DFT-r2SCAN run on the Σ3 (55-7)/(-1-13)[1-10] asymmetric tilt grain boundary in fcc Al (remark: this method missed its lab check; a lower structure may exist) finished: GB energy = 0.518 J/m^2, excess volume divided by interface area, δV = 0.31 Å
RPBE on rescaled r2SCAN geometries run on gold (space group Fm-3m), suspended 0.57 nm diameter [100]-oriented nanowire, 6-atom repeat unit (remark: partly reconstructed from the ideal cut) finished: N(EF) = 0.223 states/(eV atom)
DLPNO-CCSD(T)/CBS//B3LYP-D4 plus ωB97M-V/SMD solvation with no outer waters run on aqueous complexation reaction [Al(H2O)6]³⁺ + C2H4NO2⁻ = [Al(C2H4NO2)(H2O)4]²⁺ + 2 H2O, ligand, in any protonation state: acetohydroxamate (remark: the same calculation in ωB97M-V/SMD missed its lab check; the method's mean absolute error on like measurements is 9.5 log units) finished: binding constant expressed as log10 K at 25 °C = 26.3
one-shot HSE06 on r2SCAN+rVV10 orbitals and geometries run on freestanding (111) film of cubic-phase CeO2 (fluorite, space group Fm-3m) with a thickness of 3 cation layers, unpassivated (remark: not checked against measurements; the k-mesh can miss a band edge) finished: mean ionization potential (IP) of the top and bottom surfaces = 7.14 eV
harmonic transition-state theory on RPBE//rev-vdW-DF2 run on Sc(C2H5)I2* fragmentation step giving ScI2* + C2H5* on an Al3Sc(111) slab with an Al/Sc mixed termination finished: log10 k_fwd (s⁻¹) at 200 °C = 6.6, log10 k_fwd (s⁻¹) at 300 °C = 7.7, log10 k_fwd (s⁻¹) at 400 °C = 8.4, log10 of the reverse reaction rate per site in s⁻¹ at unit coverages and 300 °C = 9.7
RPBE ΔSCF on r2SCAN+rVV10 geometries run on adsorbate-free Mo(110), C atom (bonded to 2 C and N, and to Mo of the surface; C-C 1.41 to 1.45 Å, C-N 1.43 Å, C-surface Mo 2.47 Å) of intact adsorbed benzotriazole, adsorbate coverage of 0.89 per nm² (remark: its lab check passed, but had no case like this) finished: carbon 1s electron binding energy below the Fermi level after calibration against a single experimental peak = 285.69 eV
DFT-HSE06 run on w-AlN:Nd with Nd at 16.7% of cation sites, no applied stress, one SQS realization with cell contents Al40Nd8N48 (remark: not checked against measurements) finished: cell parameter a = 3.241 Å, c-axis length = 5.146 Å
ωB97M-V//ωB97X-D3(BJ) run on the gas-phase dissociation GeH2I2⁺ (rearranged) → GeH2I⁺ + I (remark: not checked against measurements) finished: D(0 K) = 1.12 eV
r2SCAN+rVV10 run on Ir_4 on low-temperature (α) cristobalite SiO2(101), 4.9 F·nm⁻², most stable isomer lying flat on the surface (remark: the flat form isn't level) finished: shortest Ir-Ir bond length in the cluster = 2.25 Å, shortest distance to a surface F atom = 2.31 Å, net Bader charge of the cluster = 0.08 e, Hirshfeld-partitioned net spin moment on the supported cluster = 6.0 Bohr magnetons, adhesion energy relative to the free cluster frozen in its supported geometry (positive = bound) = 1.01 eV
DFT-PBEsol run on w-AlN:Sc with Sc at 25% of cation sites, (0001) film, in-plane biaxial strain -1%, a single quasi-random Al36Sc12N48 configuration (remark: not checked against measurements) finished: cell parameter a = 3.194 Å, c-axis length = 5.045 Å
ωB97X-D3(BJ) run on product complex (PC) for the abstraction MoCl4(g) + CH3(g) → MoCl3(g) + CH3Cl(g), S = 3/2 finished: entropy change from the isolated reactants at 298 K and 1 bar = -122.6 J/(mol K), overall charge on the first reactant's atoms by Hirshfeld (stockholder) partitioning = -0.16 e, α minus β electron population on the first reactant's atoms = 2.98
scalar-relativistic r2SCAN run on an isolated pair of neutral N and Ir atoms, lowest electronic state found, spin-unrestricted finished: excess of α over β electrons at an interatomic distance of 1.1 Å = 0.00, excess of α over β electrons at an interatomic distance of 1.2 Å = 0.00, excess of α over β electrons at an interatomic distance of 1.3 Å = 0.00, excess of α over β electrons at an interatomic distance of 1.4 Å = 0.00, excess of α over β electrons at an interatomic distance of 1.5 Å = 0.00
optB88-vdW//r2SCAN+rVV10 run on clean ruthenium (0001) surface, pivalic acid adsorbed, simulation cell cross-section 1.01 nm² (remark: not checked against measurements) finished: molecular E_ads, negative for exothermic adsorption = -1.12 eV
scalar-relativistic Hartree-Fock run on isolated neutral Al–Xe atom pair, lowest electronic state found, classical scattering, repulsive part of the potential, vs. center-of-mass energy (remark: not checked against measurements) finished: momentum-transport cross section for collisions at 100 eV = 4.56 Å², momentum-transport cross section for collisions at 300 eV = 2.52 Å², momentum-transport cross section for collisions at 1000 eV = 1.25 Å², momentum-transport cross section for collisions at 3000 eV = 0.584 Å²
DFT-PBEsol run on 4H-silicon carbide, interstitial iron atom, 4H, q = -2 (remark: from a small supercell, whose images affect the defect strongly) finished: Fe–C interatomic distance (3 closest C neighbours) = 2.00 Å, Fe–C bond-stretching force constant (3 nearest C neighbours) = 10.8 eV/Å², separation between iron and its 4th closest neighboring carbon atom = 2.02 Å, bond-stretching force constant k between Fe and its 4th closest C atom = 10.6 eV/Å², Fe–Si interatomic distance (6 closest Si neighbours) = 2.21 Å, Fe–Si bond-stretching force constant (6 nearest Si neighbours) = 5.9 eV/Å²
DFT-HSE06 run on tetragonal (P42/nmc) HfO2 with Ca on 6.25% of the cation sites and compensating vacancies on 3.12% of the O sites, stress-free, one quasi-random Hf30Ca2O62 cell (remark: not checked against measurements; the tetragonal cell is distorted, and is tetragonal only on average) finished: theoretical electronic band gap (counting any defect levels) = 5.93 eV
r2SCAN-D4//ωB97X-D3(BJ) run on cleavage of the GaBr–H bond in gas-phase GaHBr (remark: not checked against measurements) finished: bond dissociation energy D_0 = 1.15 eV
rev-vdW-DF2//r2SCAN+rVV10 run on H-covered Cu(110) at a coverage of 22.3 H atoms/nm², starting from the clean surface, reaction 1/2 H2(g) → H(surface), 0.72 nm^2 surface supercell (remark: r2SCAN+rVV10 missed its lab check) finished: ΔEr averaged over coverage from 0 to this value = 0.00 eV, incremental reaction energy, averaged from 16.7 per nm² up to this coverage = 0.26 eV
DFT-r2SCAN run on magnesium- and tantalum-codoped wurtzite AlN, with 8.33% and 4.17% of cation sites occupied, respectively, no applied stress, one SQS realization with cell contents Al42Mg4Ta2N48 (remark: not checked against measurements) finished: cell parameter a = 3.145 Å, c-axis length = 5.007 Å
optB88-vdW//rev-vdW-DF2 run on SiCl3OCH(CH2N(CH3)2)(CH3) adsorbed on Ni-terminated δ-Ni2Si(100) (axes b < a < c) (remark: the same calculation in rev-vdW-DF2 missed its lab check) finished: adsorption energy E_ads (negative = bound) = -1.89 eV, formation energy (against CH4(g), NH3(g), H2O(g), SiH4(g), HCl(g) and H2(g)) = -0.91 eV
HSE06 on r2SCAN geometries run on amorphous multicomponent oxide with In, Ga and Zn cations in a mole ratio of 3:1:1, O atom (bonded to 3 In and 1 Zn; 3.02 Å from the defect) at an O vacancy (charge 0; the missing O was bonded to 2 In and 1 Ga; nearest metals Ga at 1.6 Å, In at 1.9 Å, In at 2.6 Å, In at 3.5 Å and In at 3.7 Å) (remark: such values missed their lab check; a learned potential made the glass; it may ionize in a larger cell) finished: ¹⁷O QCC (C_Q) = 2.73 MHz
DFT-HSE06 run on Rh-for-W substitution in a freestanding 2H-phase WSe2 monolayer finished: most stable charge state for EF at midgap = 0.00 e, maximum stable charge state = 1 e, most negative stable charge state = -1 e
r2SCAN+rVV10 run on near-interface Si dangling bond (back bonds: 2 Si, 1 O) in a HfO2/SiO2/Si(001) stack, 0.5 Å into the Si from interface 4, the lower (001) face of Si against SiO2, total charge 0, reaction: among the atoms of Si-H + HF, a step that breaks Si-H, O-H and Hf-F and forms Si-F, Hf-H and H-H (remark: one path at one site in one model; a more direct path may be much lower; not checked against measurements) finished: activation energy of the reverse reaction = 2.62 eV
r2SCAN-D4//ωB97X-D3(BJ) run on gaseous Ag(CO), name: carbonylsilver (remark: not checked against measurements) finished: vertical IP = 7.33 eV, adiabatic ionization potential = 6.71 eV, EA_v = 1.17 eV, adiabatic electron affinity for forming the anion as weakly bound fragments = 1.15 eV, E(neutral) − E(anion) at the optimised anion geometry (weakly bound fragments) = 1.31 eV
r2SCAN-D4//ωB97X-D3(BJ) run on ion-pair dissociation of gaseous Hf(OH) into Hf⁺ and OH⁻ by electron impact (remark: not checked against measurements; an atom's spin-orbit lowering may be too small) finished: 0 K thermochemical threshold energy = 10.56 eV
LAK on r2SCAN geometries run on amorphous form of InGaZnO4, Zn atom (bonded to 4 O; 2.99 Å from the defect) at an O vacancy (charge 0; the missing O was bonded to 1 In, 1 Ga and 1 Zn; nearest metals In at 1.4 Å, Ga at 1.6 Å, Zn at 2.3 Å, Zn at 2.8 Å and Zn at 3.0 Å) (remark: such values missed their lab check; a learned potential made the glass) finished: electric quadrupole interaction constant C_Q(⁶⁷Zn) = 30.4 MHz
rev-vdW-DF2 run on pseudomorphic Ir film on Au(110) (remark: the same calculation in r2SCAN+rVV10 missed its lab check on wetting; includes a change of the substrate itself; a form with a torn or sheared substrate is lower) finished: layer 1 addition energy per atom, relative to the equilibrium bulk metal (negative: wets) = 1.99 eV, difference in surface energy between the 1 ML-covered and clean substrate, film atoms referenced to the bulk metal = 2.64 J/m^2, cohesive energy per atom of the first monolayer on the substrate, including film–substrate bonding, vs. free atoms (positive = bound) = 5.72 eV, energy per film atom to move the first monolayer from on top of the substrate to just below its top layer = -0.48 eV
scalar-relativistic r2SCAN run on an isolated pair of neutral O and Fe atoms, lowest electronic state found, spin-unrestricted finished: ⟨S²⟩ value at R = 0.4 Å = 2.10, ⟨S²⟩ value at R = 0.45 Å = 2.01, ⟨S²⟩ value at R = 0.5 Å = 2.00, ⟨S²⟩ value at R = 0.6 Å = 2.00, ⟨S²⟩ value at R = 0.7 Å = 2.00, ⟨S²⟩ value at R = 0.8 Å = 2.00
DFT-HSE06 run on diamond cubic silicon, gallium–vacancy pair, charge 0, spin 1/2, about Cs symmetry, nucleus: Si with 4 Si at 2.36 Å, 5.92 Å from the atom with the most spin (remark: the isotropic part lacks core polarization) finished: ²⁹Si HFC Axx (principal value of smallest magnitude) = -8.84 MHz, ²⁹Si hyperfine parameter A2 (principal values ordered by magnitude) = -9.24 MHz, ²⁹Si principal hyperfine coupling constant of largest magnitude = -13.8 MHz
r2SCAN+rVV10//rev-vdW-DF2 run on Mo(CH3NCH2) adsorbed on the Si-terminated (10-11) surface of hexagonal MoSi2 (remark: the same calculation in rev-vdW-DF2 missed its lab check) finished: reaction energy to form it from solid molybdenum and gaseous CH4, NH3 and H2 = 2.07 eV
r2SCAN+rVV10 run on N2 on the chlorinated (-111) surface of monoclinic HfO2, carrying 2.3 terminal and 6.9 bridging Cl per nm², adsorbed as the whole molecule, 0.76 per square nanometre finished: net Bader charge of the adsorbate = 0.00 e, vacuum energy level shift on adsorption = -0.02 eV
DFT (LDA) run on polar orthorhombic (space group No. 29) HfO2 co-substituted with La (3.12% of cation sites) and Gd (3.12% of cation sites) plus compensating O-site vacancies (1.56% of O sites), fully relaxed, one Hf30LaGdO63 SQS, uniform switching through the tetragonal P4_2/nmc structure (remark: not checked against measurements; the tetragonal structure is distorted) finished: ferroelectric switching barrier = 62.7 meV per formula unit, relative energy of the reversed state (initial state = 0, dopants not redistributed) = 31.0 meV per formula unit, c-axis spontaneous polarization, half the polarization change on switching = 51.1 μC cm⁻²